First-principles data

Crystal	Symmetry	Theory	ΔV/V relative to rev-vdW-DF2, relaxed cells [%]
Ni (nickel)	#225	RPBE	4.9